Simulation summary

The initial uptake of trichloro(cyclopentadienyl)hafnium after the inhibitor acetic acid (100 Pa; a full layer wherever it stays) on bare W(110) versus amorphous Si3N4 with 4.3 NH2 and 4.3 NH per nm² (precursor at 10 Pa) was studied in transition-state theory on optB88-vdW//r2SCAN+rVV10 (no better than guessing on published processes) (remark: r2SCAN+rVV10 missed its lab check on sticking probabilities; first steps on ideal surfaces, not a film's selectivity; one patch of a glass that a learned potential made; the limits are for a further step that takes 1 s or no time; the slab has a lower form; this approach missed its lab check on selectivity; uptake on Si3N4 may be too low; uptake on W(110) is rough), where its lower limit of log_10[R_uptake(W(110))/R_uptake(Si3N4)] at 150 °C equals -21.5, its lower limit of log_10[R_uptake(W(110))/R_uptake(Si3N4)] at 250 °C equals -19.5, its lower limit of log_10[R_uptake(W(110))/R_uptake(Si3N4)] at 350 °C equals -18.1, its log10(uptake rate on W(110) / uptake rate on Si3N4) at 150 °C, upper limit equals -14.3, its log10(uptake rate on W(110) / uptake rate on Si3N4) at 250 °C, upper limit equals -11.2 and its log10(uptake rate on W(110) / uptake rate on Si3N4) at 350 °C, upper limit equals -9.1.